Calculated properties

With r²SCAN+rVV10, we obtain for one Ir atom on free-standing pristine hexagonal bilayer SiO2 (where it lands, in a periodic sheet of 84 atoms) a highest occupied molecular orbital (HOMO) energy with respect to the vacuum on the atom's side of the sheet of -5.20 eV and a lowest unoccupied level relative to vacuum on the atom side of -3.83 eV.
Calculations on In adatom on free-standing single-layer 1H-MoS2 with a 21.8° tilt boundary of 5- and 7-fold rings containing Mo-Mo bonds (adsorbed state, 120-atom supercell of the sheet) with r²SCAN+rVV10 (remark: the cell has a second, opposite boundary) yield a highest occupied molecular orbital (HOMO) energy with respect to the vacuum on the atom's side of the sheet of -5.39 eV and a lowest unoccupied level relative to vacuum on the atom side of -5.31 eV.
Calculations on Zr/h-BN free-standing monolayer with a pentagon-heptagon grain boundary, tilt angle 21.8°, homoelemental B-B bonds (one Zr atom) (adsorption from the upper side, 96 sheet atoms per supercell) with HSE06+rVV10 on r²SCAN+rVV10 geometries (remark: the cell has a second, opposite boundary) yield a highest occupied molecular orbital (HOMO) energy with respect to the vacuum on the atom's side of the sheet of -3.67 eV and a lowest unoccupied level relative to vacuum on the atom side of -2.40 eV.
With r²SCAN+rVV10, we obtain for one Ca atom on a perfect GaSe monolayer without a substrate (adsorbed state, 64-atom supercell of the sheet) a highest occupied molecular orbital (HOMO) energy with respect to the vacuum on the atom's side of the sheet of -4.39 eV and a lowest unoccupied level relative to vacuum on the atom side of -2.68 eV.
Calculations on one Mo atom on a perfect GaSe monolayer without a substrate (adsorbed state, 64-atom supercell of the sheet) with HSE06+rVV10 on r²SCAN+rVV10 geometries yield a highest occupied molecular orbital (HOMO) energy with respect to the vacuum on the atom's side of the sheet of -4.20 eV and a lowest unoccupied level relative to vacuum on the atom side of -3.32 eV.
Calculations on isolated Au atom on defective free-standing ML 1H-MoS2 (one V_S, upper S sublayer) (adsorption from the upper side, 80 sheet atoms per supercell) with HSE06+rVV10 on r²SCAN+rVV10 geometries yield a highest occupied molecular orbital (HOMO) energy with respect to the vacuum on the atom's side of the sheet of -5.35 eV and a lowest unoccupied level relative to vacuum on the atom side of -4.55 eV.
With r²SCAN+rVV10, we obtain for single Hf atom on S-deficient freestanding monolayer 1T-PtS2, with a closest pair of S atoms removed from the top and bottom surfaces (adsorbed state, 46-atom supercell of the sheet) a highest occupied molecular orbital (HOMO) energy with respect to the vacuum on the atom's side of the sheet of -5.63 eV and a lowest unoccupied level relative to vacuum on the atom side of -5.28 eV.
Calculations on one Na atom on free-standing monolayer 1H-WS2 with two S vacancies, one in each face and as close as they can be (where it lands, in a periodic sheet of 79 atoms) with r²SCAN+rVV10 yield a highest occupied molecular orbital (HOMO) energy with respect to the vacuum on the atom's side of the sheet of -4.44 eV and a lowest unoccupied level relative to vacuum on the atom side of -3.97 eV.
With r²SCAN+rVV10, we obtain for Rh adatom on a free-standing 1H-WS2 monolayer with a V_S2 column vacancy (top and bottom S of the same column missing) (adsorbed state, 79-atom supercell of the sheet) a highest occupied molecular orbital (HOMO) energy with respect to the vacuum on the atom's side of the sheet of -5.47 eV and a lowest unoccupied level relative to vacuum on the atom side of -4.79 eV.
With r²SCAN+rVV10, we obtain for free-standing monolayer 1H-MoS2 with two S vacancies, one in each face and as close as they can be (periodically repeated sheet, 79 atoms in the repeat unit) a HOMO energy relative to the vacuum level of -6.07 eV and a LUMO energy relative to the vacuum level of -4.88 eV.
With HSE06+rVV10 on r²SCAN+rVV10 geometries, we obtain for single Ni atom on Se-deficient freestanding monolayer 1T-PtSe2, with a closest pair of Se atoms removed from the top and bottom surfaces (adsorbed state, 46-atom supercell of the sheet) a highest occupied molecular orbital (HOMO) energy with respect to the vacuum on the atom's side of the sheet of -5.70 eV and a lowest unoccupied level relative to vacuum on the atom side of -4.63 eV.
Calculations on individual Ag atom on a free-standing 1H-MoS2 membrane with a defect cut from its upper face by removing one Mo and three S atoms bonded to it (adsorption from the upper side, 77 sheet atoms per supercell) with r²SCAN+rVV10 yield a highest occupied molecular orbital (HOMO) energy with respect to the vacuum on the atom's side of the sheet of -5.54 eV and a lowest unoccupied level relative to vacuum on the atom side of -5.08 eV.
With r²SCAN+rVV10, we obtain for single Zn atom on S-deficient freestanding monolayer 1T-HfS2, with a closest pair of S atoms removed from the top and bottom surfaces (adsorbed state, 46-atom supercell of the sheet) (remark: the spin state depends on the k-mesh) a highest occupied molecular orbital (HOMO) energy with respect to the vacuum on the atom's side of the sheet of -4.94 eV and a lowest unoccupied level relative to vacuum on the atom side of -4.82 eV.
Calculations on one Cu atom on a perfect GaS monolayer without a substrate (adsorbed state, 64-atom supercell of the sheet) with r²SCAN+rVV10 yield a highest occupied molecular orbital (HOMO) energy with respect to the vacuum on the atom's side of the sheet of -4.11 eV and a lowest unoccupied level relative to vacuum on the atom side of -3.74 eV.
Calculations on one niobium atom on free-standing monolayer 1H-MoS2 with a vacancy of one molybdenum and all its six sulfur neighbours (adsorbed state, 74-atom supercell of the sheet) with HSE06+rVV10 on r²SCAN+rVV10 geometries yield a highest occupied molecular orbital (HOMO) energy with respect to the vacuum on the atom's side of the sheet of -6.10 eV and a lowest unoccupied level relative to vacuum on the atom side of -5.56 eV.
Calculations on Sn (single atom) / free-standing pristine 1L 1T-PtS2 (adsorbed state, 48-atom supercell of the sheet) with HSE06+rVV10 on r²SCAN+rVV10 geometries (remark: the spin state depends on the k-mesh) yield a highest occupied molecular orbital (HOMO) energy with respect to the vacuum on the atom's side of the sheet of -5.09 eV and a lowest unoccupied level relative to vacuum on the atom side of -4.24 eV.